Simulation summary

r²SCAN predicts that an O atom (bonded to 1 Ga and 2 Zn; 2.64 Å from the defect) at an O vacancy with one H 2.2 Å away (charge -1; as H on metal; the missing O was bonded to 3 Ga; the metals nearest to the vacant site are Ga at 1.6 Å, Ga at 1.6 Å, Ga at 2.5 Å, Ga at 3.2 Å and Ga at 3.3 Å) in amorphous In-Ga-Zn oxide (In:Ga:Zn = 1:3:2) (remark: such values missed their lab check; a learned potential made the glass; metals trap two of the electrons, and in HSE06 such forms are almost never as stable as charge +1) has a ¹⁷O quadrupole coupling constant (C_Q) of 4.99 MHz and an EFG asymmetry parameter η of 0.64.
r²SCAN gives Cu incorporated on the B sublattice in cubic boron monoarsenide (total spin moment of 1 μB in the -1 charge state and 0 μB in the -2 charge state) (remark: such barriers missed their lab check, and real ones can be far lower) an electron capture barrier E_b (classical, CCD, initial charge state q = -1) of 0.75 eV, a Marcus barrier for conduction-band electron capture by the -1 charge state of 0.80 eV and a non-radiative hole-capture barrier by Marcus theory, starting from charge state -2 of 1.80 eV.
B3LYP-D4/C-PCM predicts that Si-Si bond cleavage in SiH₂(SiH₃)-SiH₃ (a cluster model of silicon) by OH⁻ in aqueous solution (1 M etchant, 6 more waters treated explicitly, associative channel) (remark: this method missed its lab check) has a free energy rise between the two structures that determine the ωB97M-V barrier (25 °C) of 80.0 kJ mol⁻¹.
HSE06 on r²SCAN geometries gives an O atom (bonded to 1 Ga and 3 Zn; 3.67 Å from the defect) at an O vacancy (charge +2; the missing O was bonded to 1 In and 3 Zn; nearest metals Zn at 2.2 Å, Zn at 2.2 Å, Zn at 2.3 Å, In at 2.4 Å and Zn at 3.0 Å) in amorphous InGaZnO_x (In/Ga/Zn molar ratio 1/3/6) (remark: such values missed their lab check; a learned potential made the glass; includes a lasting rearrangement of the glass) a ¹⁷O quadrupole coupling constant (C_Q) of -1.99 MHz.
r²SCAN+rVV10 predicts that ZnEt2 adsorbed on fluorinated bixbyite Y2O3(111), with 9.3 F per nm² (coverage 0.52 × 10¹⁴ cm⁻², molecular state) (remark: one of several forms of this termination) has a q_ads (Bader, net) of -0.04 e and a vacuum-level change caused by the adsorbate of 0.17 eV.
DD-r²SCAN predicts that Mo incorporated on the Al sublattice in alpha-aluminum(III) oxide (total spin moment of 2 μB in the -1 charge state and 1 μB in the -2 charge state) has a mass-weighted lattice relaxation ΔQ between the -1 and -2 charge states of 1.50 amu^½ Å and a largest atomic displacement between the -1 and -2 charge states of 0.13 Å.
r²SCAN with semicore states gives an O atom (bonded to 2 In and 2 Zn at 1.91 to 2.24 Å) in amorphous InGaZnO_x (In/Ga/Zn molar ratio 3/1/1) (non-defective cell, melt-quench realization 8) (remark: such values missed their lab check; a learned potential made the glass) a ¹⁷O quadrupole coupling constant (C_Q) of 2.36 MHz.
r²SCAN + T-matrix and Boltzmann transport gives Y on Ga's site in zinc-blende GaSb [F-43m] (neutral, Y relaxed off the site, like an interstitial beside a vacancy, 1e20 defects/cm³) (remark: this method missed its lab check) an average rate of phonon scattering by defects at 0.5 THz from bond-stiffness changes alone of 0.37 ns⁻¹, an average rate of phonon scattering by defects at 1 THz from bond-stiffness changes alone of 21 ns⁻¹, an average rate of phonon scattering by defects at 1.5 THz from bond-stiffness changes alone of 94 ns⁻¹, an average rate of phonon scattering by defects at 2 THz from bond-stiffness changes alone of 110 ns⁻¹ and an average rate of phonon scattering by defects at 3 THz from bond-stiffness changes alone of 84 ns⁻¹.
r²SCAN gives C incorporated on the N sublattice in BN (boron nitride) [F4̄3m, No. 216] (total spin moment of 1 μB in the 0 charge state and 0 μB in the -1 charge state) (remark: from an extrapolated curve; such barriers missed their lab check, and real ones can be far lower) a classical hole trapping barrier from configuration-coordinate potential energy curves, defect charge -1 before capture of 0.01 eV and a non-radiative hole-capture barrier by Marcus theory, starting from charge state -1 of 0.00 eV.
GGA-PBEsol predicts that a 3-atom In cluster on bare TiC(100) (lowest form found, unreacted with the surface) (remark: the same calculation in r2SCAN+rVV10 missed its lab check) has an average adatom–adatom binding energy per atom of the cluster, isolated-adatom reference (positive = attractive) of 0.26 eV, an E_detach (one atom to an isolated adatom) of 0.60 eV and a per-atom atomisation energy of the adsorbed cluster into gas-phase atoms, leaving the clean slab of 2.53 eV.
r²SCAN molecular dynamics predicts that the recoil ejection of F from the surface of hydroxylated monoclinic HfO2(001), with 7.6 bridging OH per nm², then modified (OH replaced by F: 0.9 per nm²) (single trajectory, F bonded to 2 Hf atoms of the slab and 0.60 Å lower than the highest atom, given 9.518 eV of kinetic energy along the outward normal, 1.06 nm² supercell, T = 0 K) (remark: the fragment may still share charge with the slab where its flight was stopped) has a peak pull-back force F_max(F) of 2.99 eV/Å, an upward displacement of the F atom at maximum force of 0.89 Å, an ejection angle from the surface normal as the F clears the surface of 9 degrees, a kinetic energy of the outgoing fluorine atom transverse to the surface normal as it comes free of 0.07 eV, a kinetic energy E_k of the slab as the fluorine atom comes free of the surface of 0.62 eV and a maximum atomic displacement in the slab as the F atom clears the surface of 0.82 Å.
r²SCAN+rVV10 predicts that an isolated slab with 12 metal-atom layers built from bulk ferroelectric Pca21 ZrO₂ in the (011) orientation (polar c axis, 38 Å² surface cell with 3 H₂O adsorbed per face and 1 H⁺ moved from the P+ face to the P− face) (remark: not checked against measurements) has a σ_surf along the 5.27 Å cell vector (tension-positive convention) of -0.20 N/m, a surface stress perpendicular to the 5.27 Å cell edge (tensile positive) of 1.35 N/m and an absolute value of the shear surface stress τ_xy with x parallel to the 5.27 Å lattice vector of 0.10 N/m.
PBEsol on rescaled r²SCAN geometries predicts that the B_i-F_Mo defect pair (F off-center) in Mo (molybdenum) [Im3̄m, No. 229] (108-atom host supercell) (remark: not checked against measurements; may include binding to the vacancy beside F; the interaction reaches far, so further shells and periodic images may matter) has a binding energy (most stable structure identified, positive for attraction and negative for repulsion) of 2.013 eV.
DD-PBE0 on r²SCAN geometries gives an Sn atom dissolved interstitially in amorphous Si₄O₅N₂ (net charge +2, Fermi energy at midgap, cell average over ground-state sites) (remark: not checked against measurements; a learned potential made the glass) a solution energy relative to an isolated Sn atom of -1.14 eV.
HISS predicts that Ge_Ga near the Si₃N₄/GaN polar-face interfaces (interface 1 (Si₃N₄ on Ga-polar GaN(0001)), 3.2 Å into the GaN) (remark: one site in one model; a metastable level in HSE06; the same calculation in HSE06 missed its lab check) has a defect transition level (0/-1) above E_V of GaN of 3.56 eV.
r²SCAN predicts that a Zn atom (bonded to 5 O; 3.87 Å from the defect) at an O vacancy holding one H (charge +1; as H on metal; the missing O was bonded to 4 Zn; nearest metals Zn at 1.8 Å, Zn at 1.8 Å, Zn at 2.0 Å, Zn at 2.4 Å and Zn at 3.1 Å) in a-InZnO (In:Zn = 1:2) (remark: such values missed their lab check; a learned potential made the glass) has a ⁶⁷Zn quadrupolar coupling constant C_Q of -11.8 MHz and an EFG asymmetry parameter η of 0.46.
r²SCAN+rVV10 with HSE06 band edges predicts that interstitial Pd in Mg3CdTe4 [P-43m] (an ordered alloy, in the growth that favours it most, with chemical potentials relative to the elements of -0.35 eV for Pd) (remark: a lower state may be missing; an unsure finite-size correction; not checked against measurements) has a defect formation energy ΔH_D,q (q = +3, E_F = E_V) of 1.07 eV.
PBE0-D3(BJ)//ωB97X-D3(BJ) predicts that the gas-phase dissociative ionization e⁻ + Ru(CO)(tBu-dad) → Ru(tBu-dad) + CO⁺ + 2 e⁻ (tBu-dad: 1,4-di-tert-butyl-1,4-diazabutadiene) (remark: not checked against measurements; a ground state's spin is unsure) has a thermochemical reaction threshold ΔE(0 K) of 16.46 eV.
HISS gives substitutional Re in diamond (carbon) (total spin moment of 2 μB in the +1 charge state and 1 μB in the 0 charge state) a mass-weighted lattice relaxation ΔQ between the +1 and 0 charge states of 0.19 amu^½ Å and a largest atomic displacement between the +1 and 0 charge states of 0.01 Å.
optB88-vdW//rev-vdW-DF2 gives the reaction Al(C2H5)3* → Al(C2H5)2* + C2H5* on Al-terminated RuAl(100) precovered with 1.9 PF3 per nm² (1.07 nm² cell) (remark: the same calculation in rev-vdW-DF2 missed its lab check on clean surfaces' barriers; no saddle, and the path may rise further) a barrier along the proposed path, relative to the gas-phase reactant of -1.50 eV.
r²SCAN gives S diffusing interstitially in argutite (germanium(IV) oxide) (path: the lowest for long-range travel along one line, charge +2) (remark: not checked against measurements) an activation energy for migration of 2.38 eV.
ωB97M-V/SMD//B3LYP-D4 gives HF attack on an In(OH)₂(H₂O)-AsH₂ cluster representing InAs with In–As bond rupture in aqueous medium (4 additional explicit H₂O, etchant at 1 mol L⁻¹, path starting with binding of the new group at the metal center) (remark: this method missed its lab check; includes the metal's uptake of water; the metal may hold too few waters) a Gibbs free energy of the reactant complex relative to the separated reactants at 25 °C of -26.7 kJ mol⁻¹, a Gibbs free energy at 25 °C of intermediate Int1 (after the metal binds a new ligand other than water, before bond cleavage) referenced to the infinitely separated reactants of 3.9 kJ mol⁻¹, a free energy of the second transition state (3 hydrogen transfers) with respect to the isolated reactants at 25 °C of 62.3 kJ mol⁻¹, a Gibbs energy of the 2nd intermediate with respect to the infinitely separated reactants at 25 °C (bond retained, new group other than water coordinated to the metal) of 6.7 kJ mol⁻¹, a TS3 free energy vs. free reactants (In-As bond rupture, 25 °C) of 12.9 kJ mol⁻¹ and a relative Gibbs energy of the post-reaction complex (25 °C, separated reactants as zero) of 3.3 kJ mol⁻¹.
r²SCAN+rVV10 predicts that the reaction N-H* + W(NtBu)2(NMe2)2 → N-W(NtBu)(NHtBu)(NMe2)2* (addition across a double bond) on β-Si₃N₄(0001) terminated with 6.0 NH₂ and 6.0 NH groups per nm² (cell area 1.50 nm²) (remark: charges from the smooth valence density) has a net Bader charge on the gas-derived atoms at the transition state of 0.03 e and a summed Bader charge of the atoms from the gas phase in the adsorbed-product state of 0.06 e.
r²SCAN+rVV10//rev-vdW-DF2 predicts that the reaction Hf(N(CH3)2)2(NH3)* → Hf(N(CH3)2)2* + NH3* on Hf/N-terminated HfN(100) (remark: this method puts whole depositions too far uphill) has an energy of reaction with all species adsorbed separately of -0.02 eV.
HSE06 on r²SCAN geometries gives an O atom (bonded to 2 In and 2 Zn; 2.83 Å from the defect) at an O vacancy with one H 3.3 Å away (charge -1; as H on metal; the missing O was bonded to 2 In and 2 Zn; the metals nearest to the vacant site are In at 1.6 Å, Zn at 1.8 Å, Zn at 2.0 Å, Zn at 2.3 Å and Zn at 3.6 Å) in amorphous InGaZnO_x (In/Ga/Zn molar ratio 5/1/6) (remark: such values missed their lab check; a learned potential made the glass; it may ionize in a larger cell; metals trap two of the electrons, and in HSE06 such forms are almost never as stable as charge +1) a ¹⁷O quadrupole coupling constant (C_Q) of -2.95 MHz.
r²SCAN + one-dimensional multiphonon theory with HSE06 coupling predicts that Au on Al's site in wurtzite AlN [P63mc] (net spin 1 μB at charge -1 and 0 μB at charge -2) (remark: the carrier changes its orbital on the way; from an extrapolated curve; other routes probably dominate; such values missed their lab check badly, and real capture can be far faster) has a hole capture cross-section σ_p at 300 K via direct multiphonon emission, defect charge q = -2 before capture of 2.4e-19 cm².
r²SCAN gives S substituting for Si at the coincidence interface of Si-terminated NiSi2(111) with N-terminated TiN(111) (substituting for Si 3.2 Å from the interface plane, one solute atom per 0.88 nm², matched at 7:12 surface cells, rotated by 10.9°, TiN strained by -2.8% and -2.8%) (remark: not checked against measurements; an idealized interface, with no sites tried inside the TiN) a solute segregation energy, referenced to a substitutional site in bulk NiSi₂ (negative values favour segregation) of -0.82 eV.
r²SCAN + one-dimensional multiphonon theory with HSE06 coupling gives Cr on Hf's site in HfZrO4 [Pc] (net spin 2 μB at charge 0 and 3 μB at charge -1) (remark: the host also self-traps holes; from an extrapolated curve; near or past the s-wave limit, so it only shows fast capture; depends on where the coupling is taken; such values missed their lab check badly, and real capture can be far faster) a hole capture cross-section σ_p at 300 K via direct multiphonon emission, defect charge q = -1 before capture of 4.9e-14 cm².
HSE06 on r²SCAN+rVV10 geometries gives wurtzite AlN alloyed with Zn and Ti at 16.7% and 16.7% of the cation sites, respectively (ε = +2% (biaxial), (0001) film, Al₃₂Zn₈Ti₈N₄₈ SQS supercell, collective wurtzite-to-wurtzite inversion via the layered-hexagonal geometry) a computed band gap (at the transition state) of 1.30 eV.
r²SCAN+rVV10//rev-vdW-DF2 predicts that the transfer of one hydrogen atom from SiH₃N(CH₃)₂* to the surface, leaving SiH₂N(CH₃)₂*, on Co/Si-terminated CoSi(100) at an initial coverage of 20.5 Co* per nm² (supercell area of 1.17 nm²) (remark: the same calculation in rev-vdW-DF2 missed its lab check on clean surfaces' barriers; the energy of spin polarization is rev-vdW-DF2's; the slab's lower magnetic state isn't used; a reactant or product has no intact minimum) has an E_TS − E(gas-phase reactant) of -2.59 eV.
r²SCAN+rVV10 predicts that a short-circuited capacitor of tetragonal P4mm PbZr₀.₅Ti₀.₅O₃(001) with Rh-terminated RhAl(001) electrodes (16 cation planes thick, ending in (Zr,Ti)O2 below and PbO above, ordered alloy, CsCl-type RhAl strained to fit the film, abrupt single-domain model, polarized away from the top interface, planes counted from the interface that the polarization points away from) (remark: not checked against measurements; the electrode is strained by up to 5.2%) has a layer-averaged cation Bader charge (cation layer 13) of 1.40 e, a layer-averaged cation Bader charge (cation layer 14) of 2.47 e, a layer-averaged cation Bader charge (cation layer 15) of 1.40 e and a layer-averaged cation Bader charge (cation layer 16) of 2.19 e.
optB88-vdW on rev-vdW-DF2 geometries predicts that an ordered monolayer of the carboxylic acid C13H10O2 (R-COOH → RCOO* + ½ H2, R = biphenyl-4-yl) on clean Co(0001) single-crystal surface (packing density 3.17 molecules/nm², 1 per supercell) (remark: not checked against measurements; uncertain by about 0.2 μB) has an adsorption-induced change in the spin magnetic moment of the ferromagnetic slab of -0.1 μB per molecule.